DFT results

According to transition-state theory on ωB97M(2)//PBE0-D3(BJ) with Lindemann falloff, the gas-phase reaction Al(N(CH3)2)2(CH3O) → AlH(N(CH3)2)(CH3O) + CH3NCH2 (remark: the same calculation in ωB97M-V missed its lab check on main-group rates) has a base-10 logarithm of the reaction rate constant in s⁻¹ at 300 °C in N2 at 100 Pa of -3.7.
According to r2SCAN+rVV10, the short-circuited NiSi2(001)/wz-AlN(0001)/NiSi2(001) heterostructure with each electrode terminated by its Ni plane (8 cation planes thick, fluorite-type NiSi2 strained to fit the film, abrupt single-domain model, planes counted from the interface that the polarization points away from) (remark: not checked against measurements; an electrode reconstructed) has a DOS at the Fermi level in cation layer 1 of 0.0045 per eV per cation, a DOS at the Fermi level in cation layer 2 of 0.00056 per eV per cation, a DOS at the Fermi level in cation layer 3 of 5.6e-05 per eV per cation, a DOS at the Fermi level in cation layer 4 of 1.1e-05 per eV per cation, a DOS at the Fermi level in cation layer 5 of 4.6e-05 per eV per cation and a DOS at the Fermi level in cation layer 6 of 0.00041 per eV per cation.
According to PBE0-D3(BJ)/SMD//B3LYP-D4 with no outer waters, the aqueous conversion of [Ni(OH)3(H2O)3]⁻ (distorted octahedral, triplet) to [Ni(OH)3(H2O)]⁻ (tetrahedral, triplet) (balanced by liquid water) (remark: not checked against measurements) has a Gibbs energy change under standard-state conditions at 25 °C of -13.5 kJ mol⁻¹.
According to HSE06 (partly with r2SCAN force constants), c-BP has a frequency of the highest phonon mode of 25.4 THz, a speed of sound of the slow TA branch averaged over all directions of 7.23 km/s, a speed of sound of the fast TA branch averaged over all directions of 7.88 km/s and an angle-averaged longitudinal acoustic (LA) velocity of 11.8 km/s.